{"formula": "monoclinic ZrO2", "sg": "P21/c", "case": "Al on Zr's site next to Hf on Zr's site, charge 0, spin 1/2, about C1 symmetry, nucleus: Zr with 7 O at 2.03 to 2.33 Å, 2.33 Å from the atom with the most spin", "xc": "hybrid DFT (HSE06)", "remark": "a lower, rearranged state exists", "e²qQ/h (⁹¹Zr) [MHz]": -35.6, "η": 0.84, "Voronoi atomic spin population ρ [electrons]": -0.010, "spin-up minus spin-down s occupation in the atom's PAW sphere [electrons]": -0.002, "p contribution to the site's PAW-sphere spin magnetisation [electrons]": -0.001, "Nd↑ − Nd↓ in the atom's PAW sphere [electrons]": -0.007}